Computed values

With r2SCAN meta-GGA, we obtain for orthorhombic Cr2 Ge1 Se6 Zr1 in Fdd2, No. 43 a bulk modulus of 47 GPa.
With r2SCAN meta-GGA, we obtain for monoclinic Ba4 O9 Sb2 in P2₁/c, No. 14 a bulk modulus of 78 GPa.